First-principles data

r2SCAN run on Sr5Ge3 in I4/mcm, #140 finished: color coordinate L* = 74, CIELAB a* = -4, CIE b* = -4, CIELAB chroma C* = 6
r2SCAN run on bcc Cr finished: DOS(EF) = 0.10 per eV per atom